Calculated properties

gaseous SeCl(NH2) (name: amidochloroselenium) was studied in ωB97M-V//ωB97X-D3(BJ), where its change in cation energy upon geometry optimization from the neutral structure equals -0.37 eV.
gaseous Si2Br6 (name: hexabromodisilane) was studied in ωB97M-V//ωB97X-D3(BJ), where its change in cation energy upon geometry optimization from the neutral structure equals -0.61 eV.
Within ωB97M-V//ωB97X-D3(BJ), gaseous AsH2(OiPr) (name: isopropoxyarsine) (remark: the ion is at best metastable) is found to have a change in cation energy upon geometry optimization from the neutral structure of -1.03 eV.
Within ωB97M-V//ωB97X-D3(BJ), gaseous AgCp (name: (cyclopentadienyl)silver) is found to have a change in cation energy upon geometry optimization from the neutral structure of -0.32 eV and an E(anion, optimized) − E(anion, neutral geometry) of -0.14 eV.
gaseous Ti(NH2)(NMe2) (name: amido(dimethylamido)titanium) was studied in ωB97M-V//ωB97X-D3(BJ) (remark: a structure keeps a stray imaginary mode), where its change in cation energy upon geometry optimization from the neutral structure equals -0.14 eV.
gaseous TeHBr (name: bromohydridotellurium) was studied in ωB97M-V//ωB97X-D3(BJ), where its change in cation energy upon geometry optimization from the neutral structure equals -0.05 eV and its E(anion, optimized) − E(anion, neutral geometry) equals -1.02 eV.
gaseous Ga(CF3)2 (name: bis(trifluoromethyl)gallium) was studied in ωB97M-V//ωB97X-D3(BJ), where its change in cation energy upon geometry optimization from the neutral structure equals -1.20 eV and its E(anion, optimized) − E(anion, neutral geometry) equals -0.62 eV.
gaseous TaOF (name: fluorooxotantalum) was studied in ωB97M-V//ωB97X-D3(BJ) (remark: spin-contaminated), where its change in cation energy upon geometry optimization from the neutral structure equals -0.12 eV and its E(anion, optimized) − E(anion, neutral geometry) equals -0.16 eV.
Within ωB97M-V//ωB97X-D3(BJ), gaseous W(CF3)F5 (name: pentafluoro(trifluoromethyl)tungsten) is found to have an E(cation//rearranged cation) − E(cation//neutral) of -3.02 eV and an E(anion, optimized) − E(anion, neutral geometry) of -0.85 eV.
Within ωB97M-V//ωB97X-D3(BJ), gaseous CoCl2(OH) (name: dichloro(hydroxo)cobalt) is found to have an E(cation//rearranged cation) − E(cation//neutral) of -0.78 eV and an E(anion, optimized) − E(anion, neutral geometry) of -0.33 eV.
Within ωB97M-V//ωB97X-D3(BJ), gaseous Zr(NCO)4 (name: tetrakis(isocyanato)zirconium) is found to have a change in cation energy upon geometry optimization from the neutral structure of -0.48 eV and an E(anion, optimized) − E(anion, neutral geometry) of -0.58 eV.
gaseous SiMe3(NCO) (name: (isocyanato)trimethylsilane) was studied in ωB97M-V//ωB97X-D3(BJ), where its change in cation energy upon geometry optimization from the neutral structure equals -0.59 eV.
gaseous GaH (name: gallium monohydride) was studied in ωB97M-V//ωB97X-D3(BJ), where its change in cation energy upon geometry optimization from the neutral structure equals 0.00 eV.
Within ωB97M-V//ωB97X-D3(BJ), gaseous LuCl3 (name: lutetium trichloride) is found to have a change in cation energy upon geometry optimization from the neutral structure of -0.81 eV and an E(anion, optimized) − E(anion, neutral geometry) of -0.13 eV.
Within ωB97M-V//ωB97X-D3(BJ), gaseous InMe2(OSiH3) (name: dimethyl(siloxo)indium) is found to have a change in cation energy upon geometry optimization from the neutral structure of -0.87 eV.
gaseous Zr(MeCp)2 (name: bis(methylcyclopentadienyl)zirconium) was studied in ωB97M-V//ωB97X-D3(BJ), where its change in cation energy upon geometry optimization from the neutral structure equals -0.13 eV and its E(anion, optimized) − E(anion, neutral geometry) equals -0.03 eV.